| crystal | system | method | remark | result |
|---|---|---|---|---|
| the reaction N2O* → NO* + N* on Mo(110) precovered with 1.7 C6H6 per nm² | 1.75 nm² cell | optB88-vdW//rev-vdW-DF2 | not checked against measurements; an adsorbed state may be short-lived; it may split as it lands | reaction energy (each species adsorbed separately) -2.19 eV |
| Ge(111) with one H on each top Ge atom | etch step (*Ge)GeF3 + H(g) → *Ge• + GeHF3(g) (H• breaking the last Ge-Ge back bond), 1.25 nm² cell | rev-vdW-DF2//r2SCAN+rVV10 | not checked against measurements | reaction energy (from the separated reactants to the separated products) -0.90 eV; reaction energy (from the separated reactants to the adsorbed products, before desorption) -1.12 eV; desorption energy of the gaseous product 0.23 eV |
| otherwise clean Si$_{0.5}$Ge$_{0.5}$(001)-(2×1) strained to the Si lattice constant (−2.0%) | reaction SiHCl* → SiCl* + H* (decomposition of an adsorbed fragment; the group's H moves to a surface Si atom that is two bonds from its site) bridging the two atoms of one dimer (Si and Si), 2.36 nm² cell | HSE06-D3(BJ)//r2SCAN+rVV10 | not checked against measurements; one random arrangement of the alloy | reaction energy 0.22 eV |
| the reaction SiH3Cl* → SiH3* + Cl* on Si-terminated IrSi(011) (axes b < a < c) precovered with 2.5 CH2CHCH2 per nm² | 1.57 nm² cell | rev-vdW-DF2 | not checked against measurements | reaction energy (each species adsorbed separately) -1.49 eV |
| α-cristobalite SiO2(101) with 4.9 single silanols per nm² | etch step (*O)2SiF2 + HF(g) + NH3(g) → (*O)SiF3 + *OH + NH3(g) (HF breaking the Si-O back bond, with NH3 as the proton's relay; once the site has reacted with 1 HF), 1.63 nm² cell | RPBE//r2SCAN+rVV10 | not checked against measurements | reaction energy (from the separated reactants to the separated products) -0.03 eV; reaction energy (from the separated reactants to the separated products, at the best site found) -0.29 eV; reaction energy (from the separated reactants to the adsorbed products, before desorption) -0.42 eV; desorption energy of the gaseous product 0.39 eV |
| reaction CCCH$_{2}$CHC(O)O* + O* → CCCH$_{2}$CC(O)O* + OH* on the Ir(100) surface | - | optB88-vdW//rev-vdW-DF2 | not checked against measurements | reaction energy (each species adsorbed separately) -0.19 eV |
| hydroxylated alpha-Al$_{2}$O$_{3}$ (0001) surface with 15.3 bridging OH groups per square nanometre | reaction O-H* + O-GaMe2* → (O)2GaMe* + CH4 (later ligand exchange; following O-H* + GaMe3 → O-GaMe2* + CH4; the grafted Ga is bonded to one O and one OH of the surface), 1.37 nm² cell | HSE06-D3(BJ)//r2SCAN+rVV10 | not checked against measurements | reaction energy (to the separated products, at the best site found) -0.80 eV |
| the reaction CH3CH2CH2CH3* → CH3CH2CH2CH2* + H* on Al-terminated Ni2Al3(10-11) | - | r2SCAN+rVV10//rev-vdW-DF2 | not checked against measurements | reaction energy (each species adsorbed separately) -0.44 eV |